Simulation summary

Calculations on the (100) surface of orthorhombic ordered InP0.8As0.2 in Imm2 (4.2 Å film) with HSE06@PBE yield a calculated Eg^dir of 2.370 eV.
With DFT-LDA, we obtain for a Sn-for-As substitution in ilmenite-type lithium metaarsenate (1 in 8) a calculated widest band gap in the vicinity of the Fermi level of 3.541 eV and a calculated HOMO-LUMO gap of 0.000 eV.
With r²SCAN+D3(BJ), we obtain for monoclinic ordered GaTe0.5Se0.25S0.25 in Cm a mean atomic volume of 27 Å³/atom.
Calculations on triclinic CsCrAsPTe7 in P1 with GGA-PBE yield a crystal density of 4.353 g/cm3, a mean nearest-neighbour distance of 2.715 Å, a unit-cell parameter a of 7.428 Å, a lattice constant b of 7.820 Å, a lattice parameter c of 7.858 Å and an average distance from P to its 4 nearest neighbors of 2.556 Å.